Relaxed structures from a DFT study of atomic Cl adsorbed on Ru/Si-terminated CsCl-type RuSi(110) precovered with 7.2 Cl per nm²

They can include metastable forms and reference structures, such as a clean host or a free molecule. Learned potentials proposed many of the starting structures, and made any amorphous part.

A slab (Cl8Ru32Si32), relaxed in rev-vdW-DF2 with the first 32 atoms held:
72
Lattice="10.1525 0 0 -3.3842 9.5719 0 0 0 22.5" pbc="T T F"
Ru 0.846 1.196 6
Si 3.384 1.196 6
Ru 5.922 1.196 6
Si 8.46 1.196 6
Si 0 3.59 6
Ru 2.538 3.59 6
Si 5.076 3.59 6
Ru 7.614 3.59 6
Ru -0.846 5.982 6
Si 1.692 5.982 6
Ru 4.23 5.982 6
Si 6.768 5.982 6
Si -1.692 8.375 6
Ru 0.846 8.375 6
Si 3.384 8.375 6
Ru 5.922 8.375 6
Si 0 0 8.072
Ru 2.538 0 8.072
Si 5.076 0 8.072
Ru 7.614 0 8.072
Ru -0.846 2.393 8.072
Si 1.692 2.393 8.072
Ru 4.23 2.393 8.072
Si 6.768 2.393 8.072
Si -1.692 4.786 8.072
Ru 0.846 4.786 8.072
Si 3.384 4.786 8.072
Ru 5.922 4.786 8.072
Ru -2.538 7.179 8.072
Si 0 7.179 8.072
Ru 2.538 7.179 8.072
Si 5.076 7.179 8.072
Ru 5.982 1.22 10.043
Ru 0.849 1.26 10.043
Ru 2.598 3.613 10.043
Ru 7.617 3.654 10.043
Ru -0.787 6.006 10.042
Ru 4.233 6.046 10.043
Ru 0.849 8.439 10.043
Ru 5.982 8.399 10.043
Si 3.369 1.19 10.192
Si 8.459 1.18 10.192
Si -0.015 3.583 10.192
Si 5.075 3.573 10.192
Si 1.691 5.966 10.192
Si 6.753 5.976 10.192
Si -1.693 8.359 10.192
Si 3.369 8.368 10.192
Ru 2.356 0.057 12.13
Ru 4.344 2.24 12.131
Ru 9.124 2.449 12.13
Ru 0.96 4.632 12.131
Ru 5.74 4.842 12.131
Ru -2.423 7.025 12.13
Ru 2.355 7.235 12.131
Ru 4.344 9.418 12.13
Si 6.685 2.037 12.52
Si 1.385 2.196 12.52
Si 3.301 4.431 12.52
Si 8.154 4.589 12.52
Si -0.083 6.823 12.521
Si 4.769 6.981 12.521
Si 6.686 9.217 12.518
Si 1.385 9.375 12.519
Cl 7.043 0.842 14.431
Cl 0.138 2.135 14.431
Cl 3.659 3.235 14.432
Cl 6.907 4.527 14.431
Cl 0.274 5.628 14.432
Cl 3.521 6.919 14.432
Cl 7.042 8.021 14.43
Cl 0.139 9.313 14.431

A slab (Cl8Ru32Si32), relaxed in rev-vdW-DF2 with the first 32 atoms held:
72
Lattice="10.1525 0 0 -3.3842 9.5719 0 0 0 22.5" pbc="T T F"
Ru 0.846 1.196 6
Si 3.384 1.196 6
Ru 5.922 1.196 6
Si 8.46 1.196 6
Si 0 3.59 6
Ru 2.538 3.59 6
Si 5.076 3.59 6
Ru 7.614 3.59 6
Ru -0.846 5.982 6
Si 1.692 5.982 6
Ru 4.23 5.982 6
Si 6.768 5.982 6
Si -1.692 8.375 6
Ru 0.846 8.375 6
Si 3.384 8.375 6
Ru 5.922 8.375 6
Si 0 0 8.072
Ru 2.538 0 8.072
Si 5.076 0 8.072
Ru 7.614 0 8.072
Ru -0.846 2.393 8.072
Si 1.692 2.393 8.072
Ru 4.23 2.393 8.072
Si 6.768 2.393 8.072
Si -1.692 4.786 8.072
Ru 0.846 4.786 8.072
Si 3.384 4.786 8.072
Ru 5.922 4.786 8.072
Ru -2.538 7.179 8.072
Si 0 7.179 8.072
Ru 2.538 7.179 8.072
Si 5.076 7.179 8.072
Ru 0.821 1.188 10.036
Ru 2.56 3.597 10.013
Ru 5.982 1.205 10.094
Ru 7.657 3.615 10.087
Ru -0.849 6.031 10.064
Si 1.671 5.961 10.116
Ru 4.23 6 10.069
Ru 0.852 8.428 10.081
Ru 5.895 8.381 10.086
Si 3.348 1.226 10.189
Si -0.002 3.519 10.203
Si 5.105 3.582 10.15
Si 6.786 6.012 10.196
Si -1.725 8.407 10.198
Si 3.381 8.368 10.209
Si 8.481 1.185 10.254
Ru 2.515 0.097 12.114
Ru 4.227 2.452 12.095
Ru 0.881 4.724 12.066
Si 3.36 4.713 12.077
Ru 5.973 4.789 12.075
Ru 2.462 7.079 12.078
Ru -0.814 2.366 12.222
Si -0.054 7.114 12.19
Ru -2.476 7.201 12.175
Ru 4.197 9.507 12.24
Si 6.738 2.333 12.334
Si 1.673 9.482 12.323
Si 8.434 4.761 12.427
Si 4.992 7.108 12.374
Si 0.039 0.029 12.529
Si 1.688 2.385 12.863
Cl 1.051 6.242 14.174
Cl 5.591 2.571 14.269
Cl 5.107 5.947 14.317
Cl 0.528 9.406 14.268
Cl 8.773 3.696 14.392
Cl -2.858 8.406 14.401
Cl 4.087 9.399 14.594
Cl 1.834 2.54 14.956

A slab (Cl8Ru32Si32), relaxed in rev-vdW-DF2 with the first 32 atoms held:
72
Lattice="10.1525 0 0 -3.3842 9.5719 0 0 0 22.5" pbc="T T F"
Ru 0.846 1.196 6
Si 3.384 1.196 6
Ru 5.922 1.196 6
Si 8.46 1.196 6
Si 0 3.59 6
Ru 2.538 3.59 6
Si 5.076 3.59 6
Ru 7.614 3.59 6
Ru -0.846 5.982 6
Si 1.692 5.982 6
Ru 4.23 5.982 6
Si 6.768 5.982 6
Si -1.692 8.375 6
Ru 0.846 8.375 6
Si 3.384 8.375 6
Ru 5.922 8.375 6
Si 0 0 8.072
Ru 2.538 0 8.072
Si 5.076 0 8.072
Ru 7.614 0 8.072
Ru -0.846 2.393 8.072
Si 1.692 2.393 8.072
Ru 4.23 2.393 8.072
Si 6.768 2.393 8.072
Si -1.692 4.786 8.072
Ru 0.846 4.786 8.072
Si 3.384 4.786 8.072
Ru 5.922 4.786 8.072
Ru -2.538 7.179 8.072
Si 0 7.179 8.072
Ru 2.538 7.179 8.072
Si 5.076 7.179 8.072
Ru 0.822 1.188 10.036
Ru 2.559 3.597 10.014
Ru 5.983 1.205 10.095
Ru 7.657 3.615 10.086
Ru -0.85 6.032 10.063
Si 1.671 5.963 10.116
Ru 4.231 6 10.068
Ru 0.853 8.428 10.081
Ru 5.896 8.38 10.084
Si 3.35 1.227 10.19
Si -0.002 3.519 10.202
Si 5.106 3.584 10.152
Si 6.786 6.013 10.198
Si -1.724 8.409 10.198
Si 3.382 8.368 10.21
Si 8.483 1.184 10.254
Ru 2.518 0.098 12.115
Ru 4.229 2.454 12.095
Ru 0.877 4.727 12.063
Si 3.36 4.715 12.077
Ru 5.976 4.79 12.077
Ru 2.466 7.079 12.08
Ru -0.811 2.365 12.222
Si -0.053 7.118 12.187
Ru -2.475 7.205 12.175
Ru 4.2 9.507 12.241
Si 6.74 2.33 12.334
Si 1.676 9.482 12.326
Si 8.436 4.762 12.427
Si 4.995 7.106 12.384
Si 0.044 0.033 12.534
Si 1.692 2.388 12.861
Cl 1.052 6.246 14.169
Cl 5.596 2.575 14.27
Cl 5.125 5.951 14.323
Cl 0.533 9.412 14.268
Cl 8.781 3.69 14.391
Cl -2.848 8.413 14.405
Cl 4.098 9.406 14.594
Cl 1.837 2.549 14.954

A slab (Cl8Ru32Si32), relaxed in rev-vdW-DF2 with the first 32 atoms held:
72
Lattice="10.1525 0 0 -3.3842 9.5719 0 0 0 22.5" pbc="T T F"
Ru 0.846 1.196 6
Si 3.384 1.196 6
Ru 5.922 1.196 6
Si 8.46 1.196 6
Si 0 3.59 6
Ru 2.538 3.59 6
Si 5.076 3.59 6
Ru 7.614 3.59 6
Ru -0.846 5.982 6
Si 1.692 5.982 6
Ru 4.23 5.982 6
Si 6.768 5.982 6
Si -1.692 8.375 6
Ru 0.846 8.375 6
Si 3.384 8.375 6
Ru 5.922 8.375 6
Si 0 0 8.072
Ru 2.538 0 8.072
Si 5.076 0 8.072
Ru 7.614 0 8.072
Ru -0.846 2.393 8.072
Si 1.692 2.393 8.072
Ru 4.23 2.393 8.072
Si 6.768 2.393 8.072
Si -1.692 4.786 8.072
Ru 0.846 4.786 8.072
Si 3.384 4.786 8.072
Ru 5.922 4.786 8.072
Ru -2.538 7.179 8.072
Si 0 7.179 8.072
Ru 2.538 7.179 8.072
Si 5.076 7.179 8.072
Ru 5.981 1.219 10.044
Ru 0.848 1.259 10.043
Ru 2.597 3.612 10.043
Ru 7.617 3.652 10.043
Ru -0.787 6.005 10.043
Ru 4.232 6.045 10.043
Ru 0.848 8.437 10.043
Ru 5.981 8.398 10.043
Si 3.367 1.187 10.192
Si 8.458 1.177 10.192
Si -0.017 3.58 10.192
Si 5.074 3.569 10.192
Si 1.69 5.963 10.191
Si 6.751 5.973 10.192
Si -1.695 8.355 10.192
Si 3.367 8.366 10.192
Ru 2.354 0.053 12.13
Ru 4.342 2.236 12.131
Ru 9.122 2.448 12.13
Ru 0.959 4.631 12.13
Ru 5.738 4.84 12.13
Ru -2.426 7.023 12.13
Ru 2.353 7.233 12.131
Ru 4.343 9.416 12.13
Si 6.684 2.034 12.52
Si 1.382 2.193 12.52
Si 3.3 4.427 12.52
Si 8.151 4.587 12.521
Si -0.086 6.819 12.517
Si 4.767 6.979 12.519
Si 6.684 9.213 12.52
Si 1.381 9.373 12.521
Cl 7.042 0.842 14.432
Cl 0.138 2.132 14.432
Cl 3.658 3.235 14.432
Cl 6.907 4.526 14.432
Cl 0.275 5.627 14.43
Cl 3.524 6.921 14.431
Cl 7.042 8.021 14.432
Cl 0.139 9.315 14.433

A slab (Cl8Ru32Si32), relaxed in rev-vdW-DF2 with the first 32 atoms held:
72
Lattice="10.1525 0 0 -3.3842 9.5719 0 0 0 22.5" pbc="T T F"
Ru 0.846 1.196 6
Si 3.384 1.196 6
Ru 5.922 1.196 6
Si 8.46 1.196 6
Si 0 3.59 6
Ru 2.538 3.59 6
Si 5.076 3.59 6
Ru 7.614 3.59 6
Ru -0.846 5.982 6
Si 1.692 5.982 6
Ru 4.23 5.982 6
Si 6.768 5.982 6
Si -1.692 8.375 6
Ru 0.846 8.375 6
Si 3.384 8.375 6
Ru 5.922 8.375 6
Si 0 0 8.072
Ru 2.538 0 8.072
Si 5.076 0 8.072
Ru 7.614 0 8.072
Ru -0.846 2.393 8.072
Si 1.692 2.393 8.072
Ru 4.23 2.393 8.072
Si 6.768 2.393 8.072
Si -1.692 4.786 8.072
Ru 0.846 4.786 8.072
Si 3.384 4.786 8.072
Ru 5.922 4.786 8.072
Ru -2.538 7.179 8.072
Si 0 7.179 8.072
Ru 2.538 7.179 8.072
Si 5.076 7.179 8.072
Ru 2.538 3.564 10.036
Ru 4.23 6.005 10.014
Ru 0.859 1.173 10.084
Ru 5.933 1.246 10.086
Ru 7.663 3.602 10.063
Ru -0.798 6.007 10.081
Si 6.757 5.956 10.116
Ru 0.834 8.435 10.095
Ru 5.939 8.382 10.068
Si 8.484 1.223 10.198
Si 0.042 3.571 10.198
Si 5.01 3.564 10.202
Si 1.732 5.96 10.19
Si -1.698 8.371 10.21
Si 3.369 8.402 10.152
Si 3.365 1.214 10.254
Ru 7.6 0.052 12.077
Ru 0.945 4.8 12.115
Ru 5.856 4.795 12.063
Si 5.018 7.133 12.077
Ru 7.544 7.078 12.08
Ru 2.596 7.198 12.095
Ru 4.192 2.416 12.223
Ru -0.843 2.461 12.175
Si 8.42 4.715 12.187
Ru -0.897 9.521 12.241
Si -0.079 7.134 12.326
Si 1.642 9.523 12.333
Si 6.754 2.361 12.426
Si 6.727 9.471 12.384
Si 1.708 2.445 12.534
Si 3.38 4.784 12.861
Cl 7.231 5.463 14.169
Cl 0.235 6.033 14.268
Cl 2.254 8.527 14.27
Cl 5.595 9.208 14.323
Cl 5.628 2.329 14.391
Cl 0.42 2.512 14.405
Cl -0.958 9.392 14.594
Cl 3.482 4.974 14.954

A slab (Cl8Ru32Si32), relaxed in rev-vdW-DF2 with the first 32 atoms held:
72
Lattice="10.1525 0 0 -3.3842 9.5719 0 0 0 22.5" pbc="T T F"
Ru 0.846 1.196 6
Si 3.384 1.196 6
Ru 5.922 1.196 6
Si 8.46 1.196 6
Si 0 3.59 6
Ru 2.538 3.59 6
Si 5.076 3.59 6
Ru 7.614 3.59 6
Ru -0.846 5.982 6
Si 1.692 5.982 6
Ru 4.23 5.982 6
Si 6.768 5.982 6
Si -1.692 8.375 6
Ru 0.846 8.375 6
Si 3.384 8.375 6
Ru 5.922 8.375 6
Si 0 0 8.072
Ru 2.538 0 8.072
Si 5.076 0 8.072
Ru 7.614 0 8.072
Ru -0.846 2.393 8.072
Si 1.692 2.393 8.072
Ru 4.23 2.393 8.072
Si 6.768 2.393 8.072
Si -1.692 4.786 8.072
Ru 0.846 4.786 8.072
Si 3.384 4.786 8.072
Ru 5.922 4.786 8.072
Ru -2.538 7.179 8.072
Si 0 7.179 8.072
Ru 2.538 7.179 8.072
Si 5.076 7.179 8.072
Ru 0.847 1.171 10.036
Ru 2.539 3.612 10.014
Ru 5.97 1.21 10.063
Si 5.066 3.565 10.116
Ru 7.662 3.614 10.081
Ru -0.858 6.042 10.095
Ru 4.247 5.989 10.068
Ru 0.856 8.424 10.086
Ru 5.936 8.352 10.084
Si 3.32 1.173 10.202
Si 8.503 1.179 10.198
Si 0.04 3.568 10.189
Si 1.679 6.01 10.151
Si 6.763 5.979 10.209
Si 3.409 8.403 10.198
Si -1.71 8.394 10.255
Ru -0.746 2.408 12.114
Ru 4.166 2.404 12.063
Si 3.327 4.742 12.075
Ru 5.854 4.686 12.08
Ru 0.906 4.807 12.094
Ru 2.526 7.233 12.077
Ru 2.502 0.026 12.222
Ru 7.618 0.071 12.175
Si 6.729 2.325 12.188
Ru 7.564 7.13 12.241
Si 8.383 4.743 12.324
Si -0.048 7.134 12.333
Si 5.037 7.082 12.382
Si 1.68 9.544 12.428
Si 0.018 0.054 12.533
Si 1.689 2.394 12.86
Cl 5.539 3.082 14.171
Cl 8.698 3.642 14.267
Cl 0.565 6.138 14.269
Cl 3.908 6.816 14.322
Cl 8.883 0.121 14.404
Cl 0.554 9.512 14.392
Cl 7.504 6.998 14.594
Cl 1.793 2.586 14.953

A slab (Cl8Ru32Si32), relaxed in rev-vdW-DF2 with the first 32 atoms held:
72
Lattice="10.1525 0 0 -3.3842 9.5719 0 0 0 22.5" pbc="T T F"
Ru 0.846 1.196 6
Si 3.384 1.196 6
Ru 5.922 1.196 6
Si 8.46 1.196 6
Si 0 3.59 6
Ru 2.538 3.59 6
Si 5.076 3.59 6
Ru 7.614 3.59 6
Ru -0.846 5.982 6
Si 1.692 5.982 6
Ru 4.23 5.982 6
Si 6.768 5.982 6
Si -1.692 8.375 6
Ru 0.846 8.375 6
Si 3.384 8.375 6
Ru 5.922 8.375 6
Si 0 0 8.072
Ru 2.538 0 8.072
Si 5.076 0 8.072
Ru 7.614 0 8.072
Ru -0.846 2.393 8.072
Si 1.692 2.393 8.072
Ru 4.23 2.393 8.072
Si 6.768 2.393 8.072
Si -1.692 4.786 8.072
Ru 0.846 4.786 8.072
Si 3.384 4.786 8.072
Ru 5.922 4.786 8.072
Ru -2.538 7.179 8.072
Si 0 7.179 8.072
Ru 2.538 7.179 8.072
Si 5.076 7.179 8.072
Ru 5.898 1.188 10.036
Ru 7.636 3.597 10.014
Ru 0.907 1.205 10.095
Ru 2.581 3.616 10.086
Ru -0.846 6 10.068
Ru 4.226 6.032 10.064
Si 6.748 5.963 10.116
Ru 0.82 8.38 10.083
Ru 5.929 8.429 10.081
Si 8.427 1.227 10.19
Si 5.075 3.52 10.201
Si 0.03 3.585 10.152
Si 1.709 6.014 10.198
Si -1.694 8.369 10.21
Si 3.353 8.409 10.198
Si 3.407 1.185 10.254
Ru 7.595 0.099 12.115
Ru -0.847 2.455 12.095
Ru 5.954 4.727 12.063
Si 8.437 4.716 12.076
Ru 0.9 4.791 12.077
Ru 7.542 7.08 12.08
Ru 4.266 2.366 12.222
Si 5.023 7.118 12.188
Ru 2.601 7.205 12.175
Ru -0.876 9.507 12.241
Si 1.664 2.331 12.333
Si 6.753 9.484 12.325
Si 3.36 4.763 12.425
Si -0.081 7.107 12.384
Si 5.121 0.034 12.534
Si 6.769 2.389 12.861
Cl 6.126 6.247 14.169
Cl 0.521 2.577 14.269
Cl 0.049 5.953 14.323
Cl 5.611 9.413 14.267
Cl 3.705 3.69 14.391
Cl 2.229 8.414 14.405
Cl -0.978 9.407 14.594
Cl 6.915 2.55 14.954

A slab (Cl8Ru32Si32), relaxed in rev-vdW-DF2 with the first 32 atoms held:
72
Lattice="10.1525 0 0 -3.3842 9.5719 0 0 0 22.5" pbc="T T F"
Ru 0.846 1.196 6
Si 3.384 1.196 6
Ru 5.922 1.196 6
Si 8.46 1.196 6
Si 0 3.59 6
Ru 2.538 3.59 6
Si 5.076 3.59 6
Ru 7.614 3.59 6
Ru -0.846 5.982 6
Si 1.692 5.982 6
Ru 4.23 5.982 6
Si 6.768 5.982 6
Si -1.692 8.375 6
Ru 0.846 8.375 6
Si 3.384 8.375 6
Ru 5.922 8.375 6
Si 0 0 8.072
Ru 2.538 0 8.072
Si 5.076 0 8.072
Ru 7.614 0 8.072
Ru -0.846 2.393 8.072
Si 1.692 2.393 8.072
Ru 4.23 2.393 8.072
Si 6.768 2.393 8.072
Si -1.692 4.786 8.072
Ru 0.846 4.786 8.072
Si 3.384 4.786 8.072
Ru 5.922 4.786 8.072
Ru -2.538 7.179 8.072
Si 0 7.179 8.072
Ru 2.538 7.179 8.072
Si 5.076 7.179 8.072
Ru 4.206 5.974 10.036
Ru 5.943 8.383 10.014
Ru 0.846 1.214 10.068
Ru 5.918 1.246 10.063
Si 8.44 1.178 10.116
Ru 2.512 3.594 10.085
Ru 7.621 3.642 10.081
Ru -0.786 5.99 10.095
Ru 0.888 8.401 10.086
Si 3.402 1.228 10.199
Si -0.002 3.583 10.209
Si 5.045 3.623 10.198
Si 6.735 6.013 10.189
Si 3.383 8.306 10.202
Si -1.662 8.371 10.151
Si 1.715 5.971 10.255
Ru 2.592 0.006 12.077
Ru 9.234 2.295 12.08
Ru 5.902 4.886 12.115
Ru -2.538 7.241 12.094
Ru 4.262 9.514 12.064
Si 6.746 9.502 12.076
Si 6.717 2.332 12.188
Ru 4.296 2.419 12.175
Ru 0.816 4.721 12.241
Ru 2.573 7.154 12.222
Si 8.445 4.698 12.324
Si -0.028 7.117 12.333
Si 1.613 2.323 12.38
Si 1.669 9.549 12.43
Si 3.428 4.82 12.532
Si 5.077 7.176 12.86
Cl 7.829 1.46 14.172
Cl 1.736 1.169 14.322
Cl 7.301 4.627 14.267
Cl -1.171 7.363 14.269
Cl 3.92 3.628 14.403
Cl 2.014 8.478 14.393
Cl 0.712 4.62 14.594
Cl 5.224 7.337 14.953

A slab (Cl8Ru32Si32), relaxed in rev-vdW-DF2 with the first 32 atoms held:
72
Lattice="10.1525 0 0 -3.3842 9.5719 0 0 0 22.5" pbc="T T F"
Ru 0.846 1.196 6
Si 3.384 1.196 6
Ru 5.922 1.196 6
Si 8.46 1.196 6
Si 0 3.59 6
Ru 2.538 3.59 6
Si 5.076 3.59 6
Ru 7.614 3.59 6
Ru -0.846 5.982 6
Si 1.692 5.982 6
Ru 4.23 5.982 6
Si 6.768 5.982 6
Si -1.692 8.375 6
Ru 0.846 8.375 6
Si 3.384 8.375 6
Ru 5.922 8.375 6
Si 0 0 8.072
Ru 2.538 0 8.072
Si 5.076 0 8.072
Ru 7.614 0 8.072
Ru -0.846 2.393 8.072
Si 1.692 2.393 8.072
Ru 4.23 2.393 8.072
Si 6.768 2.393 8.072
Si -1.692 4.786 8.072
Ru 0.846 4.786 8.072
Si 3.384 4.786 8.072
Ru 5.922 4.786 8.072
Ru -2.538 7.179 8.072
Si 0 7.179 8.072
Ru 2.538 7.179 8.072
Si 5.076 7.179 8.072
Ru 5.917 1.189 9.988
Ru 7.637 3.621 10.03
Ru 0.819 8.338 10.049
Ru 0.886 1.208 10.114
Ru 2.522 3.635 10.101
Ru -0.848 5.979 10.114
Ru 4.228 6.023 10.114
Ru 5.971 8.375 10.101
Si 3.429 1.166 10.2
Si 8.419 1.216 10.155
Si -0.008 3.59 10.2
Si 5.109 3.556 10.155
Si 1.677 6.009 10.211
Si 6.772 5.974 10.2
Si -1.662 8.37 10.211
Si 3.341 8.407 10.2
Ru 7.573 0.075 12.083
Ru 4.315 2.379 12.083
Ru 9.242 2.365 12.096
Ru 5.918 4.716 12.096
Ru 2.628 0.018 12.166
Si 8.398 4.697 12.182
Ru 0.818 4.792 12.215
Si 3.278 4.814 12.186
Ru -2.523 7.154 12.215
Si 0.063 7.268 12.217
Ru 2.526 7.269 12.166
Si -3.322 9.481 12.186
Si 1.668 2.432 12.283
Si 5.121 7.169 12.283
Si 6.769 2.394 12.753
Si 5.129 0.075 12.885
Cl 9.24 0.532 14.098
Cl 4.19 4.103 14.098
Cl 2.079 1.421 14.252
Cl 4.032 7.22 14.252
Cl 0.715 4.827 14.56
Cl -2.455 7.07 14.56
Cl 7.028 2.76 14.828
Cl 1.666 9.535 14.983

A slab (Cl7Ru32Si32), relaxed in rev-vdW-DF2 with the first 32 atoms held:
71
Lattice="10.1525 0 0 -3.3842 9.5719 0 0 0 22.5" pbc="T T F"
Ru 0.846 1.196 6
Si 3.384 1.196 6
Ru 5.922 1.196 6
Si 8.46 1.196 6
Si 0 3.59 6
Ru 2.538 3.59 6
Si 5.076 3.59 6
Ru 7.614 3.59 6
Ru -0.846 5.982 6
Si 1.692 5.982 6
Ru 4.23 5.982 6
Si 6.768 5.982 6
Si -1.692 8.375 6
Ru 0.846 8.375 6
Si 3.384 8.375 6
Ru 5.922 8.375 6
Si 0 0 8.072
Ru 2.538 0 8.072
Si 5.076 0 8.072
Ru 7.614 0 8.072
Ru -0.846 2.393 8.072
Si 1.692 2.393 8.072
Ru 4.23 2.393 8.072
Si 6.768 2.393 8.072
Si -1.692 4.786 8.072
Ru 0.846 4.786 8.072
Si 3.384 4.786 8.072
Ru 5.922 4.786 8.072
Ru -2.538 7.179 8.072
Si 0 7.179 8.072
Ru 2.538 7.179 8.072
Si 5.076 7.179 8.072
Ru 5.921 1.217 10.02
Ru 0.854 1.21 10.105
Ru 2.514 3.629 10.092
Si 5.085 3.582 10.149
Ru 7.629 3.604 10.072
Ru -0.845 5.978 10.124
Ru 4.231 6.007 10.111
Ru 0.817 8.348 10.052
Ru 5.967 8.356 10.097
Si 3.415 1.183 10.207
Si 8.438 1.196 10.167
Si 0.002 3.578 10.223
Si 1.68 5.998 10.216
Si 6.787 5.974 10.2
Si -1.666 8.392 10.214
Si 3.331 8.394 10.164
Ru 9.295 2.324 12.141
Ru 4.285 2.42 12.104
Ru 5.937 4.712 12.114
Ru 4.167 9.548 12.066
Si 6.762 9.567 12.143
Ru 2.627 0.021 12.167
Ru 0.831 4.778 12.238
Si 3.31 4.81 12.202
Si 8.429 4.771 12.159
Si 5.186 7.124 12.223
Ru -2.507 7.204 12.221
Si 0.09 7.26 12.234
Ru 2.529 7.268 12.151
Si 6.78 2.314 12.405
Si 1.656 2.373 12.415
Si 5.059 0.067 12.842
Cl 4.371 4.16 14.168
Cl 4.148 7.531 14.174
Cl 1.943 1.28 14.352
Cl 7.958 2.431 14.364
Cl 0.741 4.858 14.588
Cl -2.436 7.183 14.571
Cl 5.16 0.166 14.943
